free-standing (001) slab of polar orthorhombic (Pca21) Hf0.5Zr0.5O2 with 6 cation layers, polar axis c, Hf and Zr in alternate planes, 1×2 cell, with 2 × (OH⁻ added on the positive face and H⁺ added on the negative face), doped with 1 Ge for Hf per 53 Å² cell, dopants in the outermost cation layer at the polarization's negative face
functional: PBEsol on r²SCAN+rVV10 geometries
remark: the same calculation in r2SCAN+rVV10 missed its lab check; includes a lasting rearrangement of the host
segregation energy from the film's middle (negative if favorable): -1.309 eV per Ge

a free-standing (001) film of 6 cation layers cut from polar orthorhombic (Pca21) ZrO2, polar axis c, 1×2 cell, with 2 × (OH⁻ added on the positive face and H⁺ added on the negative face), doped with 1 Ge for Zr per 53 Å² cell, dopants in the outermost cation layer at the polarization's positive face
functional: LDA on r²SCAN+rVV10 geometries
remark: the same calculation in r2SCAN+rVV10 missed its lab check
segregation energy from the film's middle (negative if favorable): -1.147 eV per Ge